Computed values

DFT (PBE) gives BiSbO<sub>4</sub> (space group #65) a unit-cell parameter a of 7.195 Å, a unit-cell edge length b of 7.434 Å, a lattice parameter c of 3.310 Å, a density ρ of 7.406 g/cc, a mean nearest-neighbor separation of 2.073 Å and a min. Sb–1NN distance of 1.973 Å.